Within r2SCAN, Pd₂Al (I4/mmm) is found to have a lowest zone-center optical phonon frequency (negative if imaginary) of 115.1 cm⁻¹, a basal-plane resistivity due to electron-phonon scattering at 300 K of 5.185 uOhm cm, a phonon-limited resistivity along the c axis at 300 K of 5.147 uOhm cm, a λ of 0.210 and a mean free path of electrons at 300 K of 20.43 nm.
Within PET-OMat-S (machine-learned potential), AgHg2GaS4 (I-42m) (+1% biaxial strain in the (001) plane) is found to have a strain-induced change in total energy of 0.736 meV/atom and an average in-plane normal stress (+ tensile, − compressive) of 0.484 GPa.
NbHfCN (R3m) was studied in HSE06, where its lowest zone-center optical phonon frequency (negative if imaginary) equals 138.5 cm⁻¹.
In₂AlP₂As (Cm) (under an applied pressure of 1.5 GPa) was studied in DD-RSH-CAM, where its computed band gap equals 1.79 eV.